Simulation summary

LDA (VWN) run on Mg4CuGa [C2/c], (001) surface, 9.5 Å film finished: density of states within about 0.2 eV of the Fermi level = 0.429 states/eV per atom
PBEsol+DMFT run on CrRh3 [P63/mmc], Ni dopant on a Cr site, x_Ni = 16.7% finished: largest lasting moment of a d shell in the paramagnet = 0.805 μB, largest instantaneous moment of a d shell = 2.305 μB
HSE06 hybrid DFT run on PdCuZnAl(110) surface [F-43m], 8.4 Å slab finished: density of states within about 0.2 eV of the Fermi level = 0.280 states/eV per atom
GAM run on La8As3NS3 [R-3m] finished: density of states within about 0.4 eV of the Fermi level = 1.138 states/eV per atom
DFT (PBEsol) run on Pt2Si [P31m], Al dopant on a Pt site (11-fold site), 1 out of 18 (remark: doubtful: the cell's symmetry or starting geometry may have kept it from a lower structure) finished: substitution energy = 0.04 eV
HSE06 hybrid DFT run on La8As3PSe4 [R-3m], neutral P-on-As antisite, 32-atom cell finished: density of states within about 0.4 eV of the Fermi level = 0.344 states/eV per atom
HSE06 hybrid DFT run on ordered TiMoS2.5Te1.5 [P3m1], neutral Te monovacancy (site 3 of 3), 36-atom supercell, referenced to the pure elements (remark: doubtful: it includes the strain energy of another functional's geometry) finished: formation energy = 2.50 eV
vdW-DF-cx run on ordered YSc1.5Ga0.5N3(100) surface [C2/m], 13.7 Å slab finished: theoretical band gap = 0.32 eV